Simulation summary

C<sub>6</sub>N<sub>6</sub>Na<sub>2</sub>Pt [P-31m, trigonal] (+1.5% biaxial strain parallel to (0001)) was studied in DFT-PBEsol, where its energy relative to the unstrained structure equals 0.294 meV atom⁻¹ and its average of the two in-plane principal stresses (tension taken as positive) equals 0.283 GPa. Within PBEsol+SOC, AgGdOSe [P4/nmm, tetragonal] is found to have a total magnetic moment per atom of 1.74 μB per atom. Within DFT-PBEsol, AtIn [Fm-3m, cubic] is found to have a direction-averaged hole mass m<sub>h</sub> (harmonic mean) of 0.131 m_e, a modulus of rigidity (Hill average) of 7.75 GPa, an E<sub>Hill</sub> of 20.34 GPa, a second-order elastic constant C<sub>11</sub> of 48.93 GPa and a second-order elastic constant C<sub>12</sub> of 2.64 GPa. Within DFT-r2SCAN, Ga<sub>2</sub>Pd<sub>3</sub>SnSr<sub>3</sub> [Ima2, orthorhombic] is found to have an electronic DOS in a window of about ±0.4 eV centered on the Fermi energy of 0.462 states/eV per atom and an energy relative to the Amm2 ordering of 1.873 meV atom⁻¹. full-Heusler AlCo<sub>2</sub>Mn was studied in DFT-HSE06, where its electronic DOS in a window of about ±0.2 eV centered on the Fermi energy equals 0.427 states/eV per atom, its degree of spin polarisation around E<sub>F</sub> equals -39.00 % and its maximum local spin moment equals 3.956 Bohr magnetons. Within DFT-r2SCAN, Au<sub>4</sub>CeIn<sub>2</sub>Y [P4/mmm, tetragonal] (remark: doubtful) is found to have an electronic DOS in a window of about ±0.2 eV centered on the Fermi energy of 0.543 states/eV per atom and a maximum local spin moment of 0.875 Bohr magnetons. Within DFT-PBEsol, Co<sub>4</sub>Ni [Immm, orthorhombic] (+1.6% biaxial strain parallel to (100)) is found to have a total magnetic moment per atom of 1.42 μB per atom. Within DFT-r2SCAN, Ca<sub>3</sub>Zn [Cmcm, orthorhombic] is found to have an electronic DOS in a window of about ±0.2 eV centered on the Fermi energy of 0.990 states/eV per atom. Within HSE06+D3, C10H10Fe [P21/c] is found to have a calculated direct gap E<sub>g</sub>,dir of 4.799 eV. selenium hexafluoride [Im-3m, cubic] (external pressure of 6 GPa) was studied in HSE06+D3, where its CBM effective mass equals 0.72 m_e. ordered GeSe<sub>0.25</sub>S<sub>0.75</sub> [Pm, monoclinic] (Pm-ordered, unlike-pair fraction 33%) was studied in r²SCAN+rVV10, where its ρ equals 3.982 g/cm³ and its average nearest-neighbor distance ⟨d<sub>NN</sub>⟩ equals 2.428 Å. Within DFT (LDA), Mg<sub>2</sub>Pb<sub>3</sub>S<sub>6</sub>Sn [P3m1, trigonal] (remark: doubtful: it includes the strain energy of another functional's geometry) is found to have an E<sub>form</sub> of -1.01 eV/atom. RhCu [Pm-3m] was studied in DFT-HSE06, where its total magnetic moment per atom equals 0.62 μB per atom. Co<sub>2</sub>Sn<sub>3</sub>Y<sub>3</sub> [C2/m, monoclinic] (-0.75% biaxial strain parallel to (001)) was studied in MACE-MPA-0 (machine-learned potential), where its energy relative to the unstrained structure equals 1.187 meV atom⁻¹ and its average of the two in-plane principal stresses (tension taken as positive) equals -1.138 GPa. Within HSE06+D3, S<sub>3</sub>Sb<sub>4</sub>Se<sub>2</sub>Te [P3m1, trigonal] is found to have a calculated band gap of 0.68 eV. C<sub>4</sub>H<sub>5</sub>N<sub>3</sub>O<sub>2</sub> [P1, triclinic] (external pressure of 4 GPa) was studied in BLYP+D3, where its direction-averaged hole mass m<sub>h</sub> (harmonic mean) equals 1.407 m_e.